Crystal & Space group & System & Theory & Remark & Substitutional energy [eV] \\
\hline
monoclinic O6 Pb1 Sr2 Zr1 & P2$_{1}$/c & tantalum atom occupying a zirconium lattice site, substituted fraction x = 1/4 & r2SCAN & - & 1.14 \\
Bi2FeAlO6 & R-3 & Cd substituting for Fe, 1 in 4 & r2SCAN+rVV10 & not the ground state & 2.14 \\
CrB-type NbB & - & palladium atom occupying a niobium lattice site, substituted fraction x = 1/14 & OFR2 & doubtful: it includes the strain energy of another functional's geometry & 2.54 \\
hexagonal CrSi$_{2}$ & - & tellurium atom occupying a silicon lattice site, substituted fraction x = 1/18 & PBEsol & - & 4.48 \\
rhombohedral C1 I2 Y2 & R$\bar{3}$m & nitrogen atom occupying a carbon lattice site, substituted fraction x = 1/7 & mBEEF & doubtful: it includes the strain energy of another functional's geometry & -1.99 \\
monoclinic Al3 B2 Ga1 P6 & C2 & arsenic atom occupying a phosphorus lattice site (next to 2 Al and 2 B), substituted fraction x = 1/18 & PBEsol & doubtful: the cell isn't fully relaxed & 0.39 \\
In3N2P & Cc & As substituting for P, 1 in 6 & SevenNet-l3i5 (machine-learned potential) & - & 0.29 \\
BaYB12 & Fm-3m & K substituting for Ba, 1 in 4 & r2SCAN & - & 1.57 \\
TiTaAl4 & I-4m2 & Cd substituting for Al (next to 8 Al and 4 Ti), 1 in 16 & PET-OMAD-S (machine-learned potential) & - & 0.63 \\
hexagonal Hf1 N2 Zr1 & P$\bar{6}$m2 & tungsten atom occupying a zirconium lattice site, substituted fraction x = 1/9 & mBEEF & doubtful: it includes the strain energy of another functional's geometry & 3.81 \\
delafossite CuAlO$_{2}$ & R$\bar{3}$m & thallium atom occupying an aluminum lattice site, substituted fraction x = 1/16 & vdW-DF & doubtful: it includes the strain energy of another functional's geometry & 8.25 \\
orthorhombic Ag3 Al1 Ca2 Sn4 & C222 & zinc atom occupying a tin lattice site (site 3 of 3), substituted fraction x = 1/12 & HSE06 & doubtful & 0.45 \\
trigonal Al4 As1 P3 & P3m1 & silicon atom occupying an arsenic lattice site, substituted fraction x = 1/4 & HSE06 & doubtful: it includes the strain energy of another functional's geometry & 2.54 \\
Pd5 Se2 Sn1 & - & nickel atom occupying a palladium lattice site (10-fold site) in a sheet, substituted fraction x = 1/20 & r2SCAN & - & 0.24 \\
Y2ZrPd9 & P4/mmm & Pt substituting for Pd (site 4 of 4), 1 in 18 & PBEsol & - & -0.28 \\
Ti2Ni & Fd-3m & Pd substituting for Ni, 1 in 8 & r2SCAN & - & -0.26 \\
trigonal B4 Hf1 Y1 & P$\bar{3}$m1 & zirconium atom occupying a hafnium lattice site, substituted fraction x = 1/9 & optB86b-vdW & doubtful: it includes the strain energy of another functional's geometry & 0.06 \\
monoclinic Al2 In1 N2 P1 & Cm & arsenic atom occupying a nitrogen lattice site (site 3 of 4), substituted fraction x = 1/12 & LDA & doubtful: it includes the strain energy of another functional's geometry & 2.10 \\
tetragonal S4 V5 & I4/m & phosphorus atom occupying a sulfur lattice site, substituted fraction x = 1/12 & r2SCAN & - & 0.41 \\
kesterite-type Cu$_{2}$ZnGeTe$_{4}$ & - & tin atom occupying a copper lattice site (site 1 of 2), substituted fraction x = 1/10 & PBEsol & - & 1.36 \\
ZrTiTa2Si8 & Pmm2 & Mn substituting for Ti, 1 in 4 & r2SCAN+rVV10 & doubtful: it includes the strain energy of another functional's geometry & 1.89 \\
tetragonal Ca1 Co1 Sb2 & P4/nmm & manganese atom occupying a cobalt lattice site, substituted fraction x = 1/8 & PET-OMat-S (machine-learned potential) & - & 0.31 \\
monoclinic Hf1 S8 Sn3 & Pm & indium atom occupying a tin lattice site (site 2 of 3), substituted fraction x = 1/6 & MACE-MPA-0+D3(BJ) (machine-learned potential) & - & 0.47 \\
FeSi-type RuSi & P2$_{1}$3 & tellurium atom occupying a silicon lattice site, substituted fraction x = 1/16 & LDA & doubtful: it includes the strain energy of another functional's geometry & 3.59 \\
1T-VSe$_{2}$ & P$\bar{3}$m1 & bromine atom occupying a selenium lattice site, substituted fraction x = 1/18 & PET-OMat-S (machine-learned potential) & doubtful: it includes the strain energy of another functional's geometry & -0.59 \\
Sc3MnAl3Si2 & P31m & Sb substituting for Si, 1 in 6 & PET-OMat-S (machine-learned potential) & not the ground state & 0.50 \\
MgLa2SiO6 & R-3 & Cu substituting for Mg, 1 in 7 & HSE06 & doubtful: it includes the strain energy of another functional's geometry & 5.03 \\
chalcopyrite ZnSiP2 & I-42d & Ni substituting for Zn, 1 in 8 & r2SCAN & - & 1.01 \\
monoclinic Al1 As1 B3 P3 & Pm & selenium atom occupying an arsenic lattice site, substituted fraction x = 1/8 & optB88-vdW & doubtful: it includes the strain energy of another functional's geometry & 1.09 \\
tetragonal Cu2 S4 Sn1 Zn1 & P$\bar{4}$2c & aluminum atom occupying a tin lattice site, substituted fraction x = 1/4 & optB88-vdW & doubtful: it includes the strain energy of another functional's geometry & -1.89 \\
hexagonal BiPO4 & P3121 & Si substituting for P, 1 in 6 & PBEsol & - & 1.41 \\
cubic TiC & - & chlorine atom occupying a carbon lattice site, substituted fraction x = 1/27 & r2SCAN & doubtful & 0.48 \\